Sn_{Sb} in RbLi2SbBr6 [#148] (1/4 substitution) was studied in AM05, where its substitution energy equals -0.04 eV. Within PBEsol, Cu4Ge [#125] is found to have a density of states within about 0.4 eV of the Fermi level of 0.274 states/eV per atom. Within r²SCAN, Vac_{Cs}^{0} in Cs2SnHgBr6 [#225] (40-atom cell, chemical potentials of the pure elements) (remark: doubtful) is found to have a defect formation energy of 3.97 eV. Within r²SCAN, Nb_{Ti} (next to 1 S and 5 Se) in a sheet of Hf3Ti2S4Se6 (1/4 substitution) is found to have a lattice constant a of 3.639 Å, a lattice constant b of 15.86 Å, a height between the outermost atoms of 3.219 Å, a mean distance from the doped site to its 6 nearest neighbours of 2.590 Å and a change in area per atom of -0.358 %. The (110) facet of Sc2TiZn3 [#123] (6.9-Å-thick slab) was studied in HSEsol, where its density of states within about 0.2 eV of the Fermi level equals 0.747 states/eV per atom. Fr2NaAsBr6 [#225] was studied in M06-HF, where its theoretical widest gap near the Fermi level equals 8.004 eV and its theoretical gap between filled and empty levels equals 8.004 eV. Within optB86b-vdW, the (111) facet of L12-ordered CoPt3 (6.6-Å-thick slab) (remark: doubtful: it includes the strain energy of another functional's geometry) is found to have a surface energy of 2.05 J/m². Within optB86b-vdW, a neutral Sn-on-Au antisite in Zr6AuSn [Pm-3] (32-atom cell) is found to have a density of states within about 0.4 eV of the Fermi level of 0.973 states/eV per atom. LaPd3Sn [#74] was studied in PET-MAD-S 1.6 (machine-learned potential), where its shear modulus (Hill average) equals 28.19 GPa, its Young's modulus (Hill average) equals 76.12 GPa, its highest zone-centre vibration of the computed cell equals 220.2 cm⁻¹, its Poisson's ratio (Hill average) equals 0.350, its longitudinal speed of sound in a polycrystal equals 3.635 km/s and its transverse speed of sound in a polycrystal equals 1.745 km/s. Vac_{Ti}^{0} (site 2 of 2) in Ti3CrN4 [#166] (32-atom cell, chemical potentials of the pure elements) was studied in HSE06 (remark: doubtful: it includes the strain energy of another functional's geometry), where its defect formation energy equals 3.25 eV. The (010) facet of Fe4Pd3Ni [#12] (4.1-Å-thick slab) was studied in r²SCAN, where its surface energy equals 2.01 J/m². Within AM05, the (100) facet of Zr3CoBi [#11] (13.5-Å-thick slab) (remark: doubtful: it includes the strain energy of another functional's geometry) is found to have a surface energy of 1.22 J/m². Within r²SCAN, Sc6Te5 [#12] is found to have a volume of 25.9 Å³ per atom. Within HSE06, Te_{Sb} (site 2 of 2) in GaAl3P2Sb2 [#8] (1/12 substitution) (remark: doubtful: it includes the strain energy of another functional's geometry) is found to have a substitution energy of 0.46 eV. Within PBEsol, a neutral Ta-on-Ti antisite (site 3 of 3) in Ti3TaWC5 [R3m] (40-atom cell, from the pure elements) is found to have a defect formation energy of 0.71 eV. Within LDA, the (10-10) facet of Ta2NbC3 [#164] (10.9-Å-thick slab) is found to have a work function of 4.48 eV. Within PET-OMat-S (machine-learned potential), W_{Cu} in copper aluminium ditelluride [#122] (1/8 substitution) is found to have a substitution energy of 4.66 eV. Within MS-PBEl, the (101) facet of YbPb [#123] (13.8-Å-thick slab) is found to have a work function of 3.41 eV. The (010) facet of MnFeB2 [#38] (8.7-Å-thick slab) was studied in PBEsol, where its surface energy equals 3.69 J/m². Y3IrNi2Al3 [#157] was studied in vdW-DF2, where its density of states within about 0.4 eV of the Fermi level equals 0.766 states/eV per atom. Within HISS, the (010) surface of PtSn2 [P21/c] (6.6 Å film) is found to have a theoretical band gap of 0.00 eV. Cr_{Ag} in AgNCO [#63] (dopant: Cr, 12.5%) was studied in rVV10 (remark: doubtful: the moment doesn't fit the electron count, so bands are partly filled on this k-mesh), where its net spin moment of the cell equals 4.306 μB and its largest spin moment on one atom equals 3.283 μB. Within HSE06, YZnNiGe2 [#119] (remark: doubtful: it includes the strain energy of another functional's geometry) is found to have an energy of formation of -0.63 eV per atom. Within PBEsol, Rb2PuCl6 [#164] is found to have a lattice constant a of 7.233 Å, a lattice constant c of 5.883 Å, a density of 3.910 g/cm³, a mean distance to the nearest neighbour of 2.785 Å and a shortest distance between two atoms of 2.566 Å. Measurements on undoped Na2In2SiS6 (monoclinic, Cc) find a band gap of 3.27 eV. B_{Si} in Na2In2SiS6 [#9] (1/4 substitution) was studied in HSE06, where its theoretical widest gap near the Fermi level equals 1.766 eV, its theoretical gap between filled and empty levels equals 1.766 eV, its net spin moment of the cell equals 1 μB and its largest spin moment on one atom equals 0.269 μB. Fe2PtPd [P4/mmm] was studied in PBEsol+SOC, where its density of states within about 0.2 eV of the Fermi level equals 0.645 states/eV per atom, its largest spin moment on one atom equals 2.886 μB and its largest orbital moment on one atom, in size equals 0.066 μB. Within r²SCAN, a neutral O vacancy (site 5 of 5) in Sr3CaFe4O12 [Amm2] (40-atom cell, from the pure elements) is found to have a defect formation energy of 1.74 eV. A nanosheet of SbSe2 [#166] (4-layer) was studied in LDA, where its density of states within about 0.2 eV of the Fermi level equals 0.592 states/eV per atom. Within HISS, the (100) facet of Mo5Ag [#10] (10.7-Å-thick slab) is found to have a theoretical band gap of 0.00 eV. The (110) surface of LaRhGe [C2/m] (8.2 Å film) was studied in LDA (remark: doubtful: it includes the strain energy of another functional's geometry), where its surface energy equals 1.56 J/m². Within HISS, the (010) facet of Gd2OS2 [#14] (10.4-Å-thick slab) is found to have an ionization potential of 6.57 eV. Within r2SCAN+rVV10, the (100) facet of Pb2CdS3 [#44] (6.3-Å-thick slab) (remark: doubtful: it includes the strain energy of another functional's geometry) is found to have a surface energy of 0.77 J/m².